{"formula": "In2AsSb", "sg": "P3m1", "case": "on the lattice of In2PSb", "xc": "DFT-PBE", "mean nearest-neighbor separation [Å]": 2.687, "average As-site bond length (4 nearest neighbors) [Å]": 2.676}